tetragonal MnFe₅Ni₄ [P4mm] was studied in MEAM (force field), where its softest optical mode frequency at q = 0 (negative if unstable) equals 53.30 cm^-1. Within DFT (PBEsol), triclinic Pt₇Ni₄ [P1̄] is found to have a softest optical mode frequency at q = 0 (negative if unstable) of 69.99 cm^-1. Within DFT (PBEsol), monoclinic Sc₆Se₂S₃ [C2/m] is found to have a softest optical mode frequency at q = 0 (negative if unstable) of 111.3 cm^-1. tetragonal Sc₄RuCo [I422] was studied in MACE-MPA-0 (machine-learned potential), where its softest optical mode frequency at q = 0 (negative if unstable) equals 64.37 cm^-1.